First-principles data

Y2PdAu3Al4 (P-4m2), Pt substituting for Pd, 1 in 4 | r2SCAN+rVV10 (remark: doubtful: it includes the strain energy of another functional's geometry) | substitution energy -0.48 eV
CoMn (P-3m1) | HISS | density of states within about 0.2 eV of the Fermi level 0.508 states/eV per atom | mean Fermi velocity 5.604 10⁵ m/s
Mo<sub>4</sub>TaW<sub>3</sub> (Pmmm), vanadium-for-W substitution (site 2 of 2), 1 out of 12 | DFT-HSE06 | substitution energy -0.26 eV
Na2RaAs2 (I4/mmm), P substituting for As, 1 in 18 | DFT-PBEsol | substitution energy 0.16 eV
La3Co2Ni4 (C2/m), (010) surface, 7.9 Å film | PET-OMat-S (machine-learned potential) | surface energy 1.32 J/m²
IrLa<sub>3</sub>Pt<sub>2</sub>(1 0 0) surface (C2/m), 6.9 Å thin film | DFT-HSE06 | calculated band gap 0.00 eV
Al<sub>2</sub>Ga<sub>2</sub>Rh<sub>3</sub> (R-3m), Zn-for-Al substitution (Zn<sub>Al</sub>), 1 out of 8 | DFT-PBEsol | substitution energy 1.12 eV
S<sub>4</sub>Se<sub>2</sub>Sn<sub>3</sub> (R3) | MACE-MPA-0+D3(BJ) (machine-learned potential) | formation energy -0.50 eV per atom
Ga5PAs4 (I-4m2) | DFT-r2SCAN | mean electron effective mass 0.07 electron masses
half-Heusler NiSbTm | HISS | net magnetic moment 0.64 μB per atom
Ag<sub>5</sub>Al<sub>3</sub>, (100)-oriented film, ~9 Å thick ({103} of the parent tetragonal lattice), outermost Ag replaced by Cu | DFT-r2SCAN | density of states within about 0.2 eV of the Fermi level 0.306 states/eV per atom
ScHfTe4 (P2/m) | rVV10 (remark: without LO-TO splitting) | highest zone-center phonon frequency 216 cm⁻¹